Simulation summary

Compound	Case	Functional	Remark	Result
amorphous Ga-Zn oxide (Ga:Zn = 1:5)	O atom (neighbours Zn at 1.87 Å (which has 3 O), Zn at 1.89 Å (4 O), Zn at 1.89 Å (4 O), Zn at 2.20 Å (5 O); 3.66 Å from the defect) at an O vacancy (charge +2; the missing O was bonded to 4 Zn; nearest metals Zn at 2.3 Å, Zn at 2.4 Å, Zn at 2.6 Å, Zn at 3.3 Å and Zn at 3.4 Å)	DFT-r2SCAN	such values missed their lab check; a learned potential made the glass	C_Q(¹⁷O) 3.41 MHz; asymmetry ηQ of the quadrupole coupling tensor 0.36
single B atom adsorbed on Hf(0001)	-	RPBE	not checked against measurements; the slab's magnetism may be an artefact	adatom adsorption energy E_ads (gas-phase atom as zero, negative if bound) -5.398 eV
Ge(001)-(2×1)-H surface	reaction SiH4(g) + H* → SiH3* + H2(g) (exchange with a surface group; the molecule's Si atom gives one of its own H atoms to the leaving group, and takes the surface's) at a surface Sn atom next to Ge, surface cell area 2.56 nm²	RPBE//r2SCAN+rVV10	not checked against measurements	ΔE_ads before reaction (negative if bound) 0.15 eV; E_rxn (separated products vs. separated reactants) -0.22 eV; product-complex energy relative to the separated reactants (products adsorbed, not yet desorbed) -0.17 eV; desorption energy of the volatile product -0.05 eV
zinc oxide	B incorporated on the O sublattice, defect charge +3, off-center B resembling an interstitial next to a vacancy, scattering by free carriers excluded, 1e20 defects per cm³, mean over crystal directions	PBEsol (partly with r2SCAN force constants) + T-matrix and Boltzmann transport	the same calculation in r2SCAN missed its lab check on dopants that give free carriers; the defect's scattering is probably a little low; from a small supercell, whose images affect the defect strongly; the force constants are rough	relative reduction in κph (300 K) 61 %; additional thermal resistivity at 300 K 33 m K/kW
amorphous Ga-Zn oxide (Ga:Zn = 1:2)	O atom (bonded to 2 Ga and 1 Zn; 2.82 Å from the defect) at interstitial H (charge -1; as H on metal; nearest metals Zn at 1.7 Å, Ga at 1.7 Å, Ga at 2.7 Å, Zn at 2.8 Å and Zn at 3.1 Å)	LAK on r2SCAN geometries	such values missed their lab check; a learned potential made the glass; usually not the lowest form at this charge	C_Q(¹⁷O) 2.99 MHz
silicon	Ga–Ni defect pair (Ga_Si–Ni_i), N↑ − N↓ equivalent to 1 μB at q = 0 and 0 μB at q = -1	DD-r2SCAN	such values missed their lab check	vertical photoluminescence energy for electron capture at charge 0 0.46 eV; vertical optical transition energy for electron ionization at q = -1 0.66 eV; vertical emission energy for radiative hole capture at charge state -1 0.49 eV; vertical photoionization energy for hole emission from charge state 0 0.69 eV
beta-gallium oxide	Na incorporated on the Ga sublattice, Ga sublattice position coordinated by 6 O atoms, mean separation 2.00 Å, total spin magnetization 1 μB (charge state +1), 0 μB (charge state 0)	DFT-HSE06	such energies were too low in their lab check	vertical photoluminescence energy for electron capture at charge +1 1.97 eV
bilayer of GaSe-type GaInS2 (S-In-Ga-S from the bottom) on SnSe2 with its upper layer shifted 5/12 of the cell's long diagonal from AbC CbbC stacking	planes lettered upward from the bottom, anions in caps, common lattice by strain, AbC AccA at slide fraction 1/3	r2SCAN+rVV10	not checked against measurements	energy relative to AbC AccA stacking 8.52 meV per unit cell; interlayer spacing d (between the facing atomic planes) 3.203 angstrom; potential step (top vacuum minus bottom vacuum) 328.6 mV
single-layer H-WTe2 atop polar single-layer CuInP2S6	√3×√3 on 1×1 cells, rotated by 30°, the polar layer strained to fit, the polar layer's dipole away from H-WTe2, which lies on its side without the Cu	r2SCAN+rVV10	not checked against measurements	interlayer BE 18.26 meV Å⁻²; interlayer spacing d (between the facing atomic planes) 3.390 angstrom; electrostatic potential difference (top vacuum minus bottom vacuum) -0.441 V; electron transfer from the polar layer to H-WTe2 -1.57 ×10¹² cm⁻²
HfO2 (polar orthorhombic, No. 29) doped with Y on 3.12% of cation sites and H on 1.56% of anion sites	cell relaxed to zero stress, single Hf31YO63H SQS, all units switched together through Pbcm, oxygen penetrating the cation planes	DFT-r2SCAN	not checked against measurements	transition-state energy for polarization switching, relative to the initial polar state 177.1 meV per formula unit; total energy change on polarization reversal with the dopant configuration frozen 0.0 meV per formula unit; spontaneous polarization Ps (half the switched charge along c) 68.7 μC cm⁻²
N dangling bond (backed by two Si) with added H near the interface of Si3N4 on the polar faces of Al0.25Ga0.75N	interface 1, a-Si3N4 on the metal face of Al0.25Ga0.75N(0001), 5.4 Å into the Si3N4	HISS	one site in one model; a lower structure may be missing; not checked against measurements	passivation energy ΔE_pass w.r.t. molecular H2 at EF − E_VBM = Eg/2 in Al0.25Ga0.75N (< 0 if exothermic) -2.63 eV
an O dangling bond (backed by one Si) with added F near the interface of SiO2 on Si(001) (model 3)	5.4 Å into the amorphous SiO2 from interface 1	DFT-HSE06	one site in one model; the passivant doesn't stay bonded at the defect; the defect moves or rebonds away from this site; this method missed its lab check	Fermi-contact term A_iso for O-17, atom of highest spin density, q = -1 -42.4 MHz
fluorinated rutile GeO2(110) with 5.6 terminal F/nm² and 5.6 bridging F/nm², plus 3.7 adsorbed HF/nm²	surface unit cell of 1.07 nm²	r2SCAN+rVV10	a rebuilt layer, which a real surface needn't reach; sensitive to the slab's thickness	shift of the vacuum level from the unmodified surface, relative to the potential deep in the slab -0.33 eV
amorphous Ga-Zn mixed oxide with a molar Ga-to-Zn ratio of 5:1	Zn atom (neighbours O at 1.90, 1.93, 1.95 and 2.36 Å; H at 1.74 Å; nearest metal Ga at 2.96 Å; 1.74 Å from the defect) at an O vacancy holding two H (charge +1; as two H on metals; the missing O was bonded to 2 Ga and 1 Zn; nearest metals Ga at 1.8 Å, Ga at 2.2 Å, Zn at 2.3 Å, Ga at 2.9 Å and Ga at 3.2 Å)	LAK on r2SCAN geometries	a learned potential made the glass; the structure isn't a minimum in HSE06; the isotropic part lacks core polarization; this form is never the stable one in HSE06	isotropic value of the ⁶⁷Zn hyperfine A tensor -47.5 MHz; ⁶⁷Zn hyperfine principal value (smallest in magnitude) -20.8 MHz; ⁶⁷Zn hyperfine coupling Ayy (intermediate-magnitude principal value) -58.0 MHz; largest-magnitude ⁶⁷Zn A-tensor principal component -63.7 MHz
three-N-backbonded Ga dangling bond plus OH near the interface between SiO2 and the polar faces of Al0.25Ga0.75N	depth 0.6 Å in Al0.25Ga0.75N from interface 1 between metal-polar (0001) Al0.25Ga0.75N and SiO2	HISS	one site in one model; the site was built around H, so may be tight; a lower structure may be missing; not checked against measurements	free-radical OH binding energy (positive for binding), total charge +1 unchanged 1.21 eV
ferroelectric orthorhombic hafnium oxide	Zr–O defect pair (Zr_Hf–O_i), charge -1, spin 1/2, about C1 symmetry, nucleus: Hf with 7 O at 2.05 to 2.22 Å, 2.07 Å from the atom with the most spin	DFT-HSE06	this charge is never the stable one; the electron may be partly the host's own	spin-up minus spin-down electron count in the atom's Voronoi cell -0.009 electrons; PAW-sphere p spin population of the atom -0.001 electrons; d-projected spin magnetization within the atom's PAW sphere -0.009 electrons